{"formula": "monoclinic TiAg2Cu3Al4(010) slab", "sg": "Cm", "case": "8.3-Å-thick slab", "xc": "HSE06", "remark": "doubtful: it includes the strain energy of another functional's geometry", "surface formation energy [J m⁻²]": 1.07}
{"formula": "tetragonal Ba6CaMg(100) slab", "sg": "I4/mmm", "case": "9.5-Å-thick slab", "xc": "MACE-MPA-0 (machine-learned potential)", "surface formation energy [J m⁻²]": 0.27}
{"formula": "Ca2Zn3Ge", "sg": "Pmc21", "case": "(110) surface, 11.4 Å film", "xc": "LDA", "remark": "doubtful: it includes the strain energy of another functional's geometry", "surface formation energy [J m⁻²]": 1.56}
{"formula": "CrPdP", "sg": "P-62m", "case": "(10-10) surface, 21.9 Å film", "xc": "PBEsol", "surface formation energy [J m⁻²]": 1.54}
{"formula": "ScIrAl2", "sg": "Cmcm", "case": "(001) surface, 7.0 Å film", "xc": "r²SCAN", "surface formation energy [J m⁻²]": 1.70}
{"formula": "tetragonal Y3Au2Zn(110) slab", "sg": "P4/mmm", "case": "12.6-Å-thick slab", "xc": "PET-OMAD-S (machine-learned potential)", "surface formation energy [J m⁻²]": 0.99}
{"formula": "tetragonal LaPt2SnP(110) slab", "sg": "P4/nmm", "case": "6.7-Å-thick slab", "xc": "PET-OMat-S (machine-learned potential)", "surface formation energy [J m⁻²]": 0.84}
{"formula": "orthorhombic NaCdAs(001) slab", "sg": "Pnma", "case": "4.0-Å-thick slab", "xc": "r2SCAN+rVV10+SOC", "remark": "doubtful: it includes the strain energy of another functional's geometry", "surface formation energy [J m⁻²]": 0.55}